Simulation summary

Formula	Space group	System	Theory	Remark	Calculated smallest direct gap [eV]
scandium indium lead chloride ScInPbCl6	P312	-	r²SCAN	-	3.218
hafnium tin oxide HfSn3O8	Cmmm	-2.25% biaxial strain in the (100) plane, other dimensions held	PBE0@PBE	-	4.902
YSc4N5	I4/m	-	r²SCAN	-	1.023
S	P21/c	-1% biaxial strain in the (010) plane	HSE06+D3(BJ)	-	3.376
potassium lanthanum selenide KLaSe2	R-3m	-	GW (G0W0@r2SCAN)	-	3.974
C2H4N2S2	P21/c	-	r2SCAN+D3(BJ)	-	2.404
rubidium sodium rhenium oxide RbNa2ReO4	I-4	-	DD-r2SCANH	-	4.680
sodium indium selenide NaInSe2	I-42d	-	SCAN0	-	3.240
Cu2HgGeSeTe3	Cm	-	HSE06	doubtful	0.386
6H-Ba4Ta2O9	P63/m	+2.4% uniaxial strain along [1-100], other dimensions held	HSE06	-	5.552
LiH3N3C3O3Cl	R3m	-	PBEsol0	-	7.332
CsVCl6	C2/m	-	GW (G0W0@r2SCAN)	-	3.185